According to PET-OMat-S (machine-learned potential), In₄NAs₃ (R3m) (-2.4% biaxial strain in the (0001) plane) has a volume of 25.2 Å³/atom.

According to DFT-HSE06, K₂NaH₂F (Cm) (-2.4% biaxial strain in the (001) plane) has a theoretical band gap of 4.51 eV.